4H-silicon carbide, Be_Si-H_i associate, 4H polytype, charge -1, nearly C3v symmetry, atom: the defect's Be, with 1 H and 3 C as neighbours
functional: r2SCAN
Einstein frequency along the stiffest axis (all other atoms fixed): 647 cm⁻¹
middle principal Einstein frequency of the atom with the rest of the lattice held fixed: 639 cm⁻¹
single-atom vibrational frequency in the softest direction with all other atoms frozen: 563 cm⁻¹

alpha-quartz silica, N_O-Na_i associate, charge +1, C1 symmetry, atom: the defect's N, with 2 Si and 1 Na as neighbours
functional: r2SCAN
Einstein frequency along the stiffest axis (all other atoms fixed): 921 cm⁻¹
middle principal Einstein frequency of the atom with the rest of the lattice held fixed: 499 cm⁻¹
single-atom vibrational frequency in the softest direction with all other atoms frozen: 362 cm⁻¹

silicon (Si), Te_Si-F_i associate, charge +1, C3v symmetry, atom: the defect's F, with 1 Si as neighbours
functional: r2SCAN
Einstein frequency along the stiffest axis (all other atoms fixed): 505 cm⁻¹
middle principal Einstein frequency of the atom with the rest of the lattice held fixed: 267 cm⁻¹
single-atom vibrational frequency in the softest direction with all other atoms frozen: 265 cm⁻¹

monoclinic hafnium oxide, Ti_Hf-N_i associate, charge +3, C1 symmetry, atom: the defect's N, with 3 O, 1 Ti and 2 Hf as neighbours
functional: r2SCAN
remark: the structure may be metastable in r2SCAN
Einstein frequency along the stiffest axis (all other atoms fixed): 876 cm⁻¹
middle principal Einstein frequency of the atom with the rest of the lattice held fixed: 722 cm⁻¹
single-atom vibrational frequency in the softest direction with all other atoms frozen: 654 cm⁻¹